Simulation summary

DFT (r2SCAN) gives a neutral C interstitial in Sc8CS4 (R-3m) (26-atom cell) a density of states within about 0.4 eV of the Fermi energy of 0.470 states/eV per atom.
rev-vdW-DF2 predicts that C substituting for N (site 2 of 4) in In2AlN3 (R3) (1 in 24) (remark: doubtful: it includes the strain energy of another functional's geometry) has an energy of substitution of 3.71 eV.
TM predicts that MnSb4Se7 (C2/m) (remark: not the ground state) has a largest local spin magnetic moment μ_spin of 4.321 Bohr magnetons.
DFT-PBEsol gives Pd at the Pt position in BaPtSnGe2 (I4mm, tetragonal) (substituted fraction x = 1/5) a density of states within about 0.4 eV of the Fermi energy of 0.355 states/eV per atom.
DFT-PBEsol predicts that Sc4SiGe3O14 (R-3m, rhombohedral) has an average electron effective mass of 1.68 m_0.
DFT (r2SCAN) predicts that a neutral Ni-on-Ag antisite in NiAgS4 (P2/c, monoclinic) (24-atom supercell) has a mean outward NN displacement Δr around the defect of -0.208 Å and a greatest distance moved by any host atom of 0.399 Å.
DFT (r2SCAN) gives As at the P position in NaHgPO4 (Cmcm, orthorhombic) (substituted fraction x = 1/4) a unit-cell parameter a of 5.910 Å, a b of 9.454 Å, a cell length c of 6.504 Å, an average distance from the impurity site to the 4 nearest atoms of 1.690 Å and a volume change per atom of 2.154 %.
DFT-PBEsol gives the (11-20) Nb4InC2P surface (P-6m2, hexagonal) (8.0 Å thick film) a WF of 3.82 eV.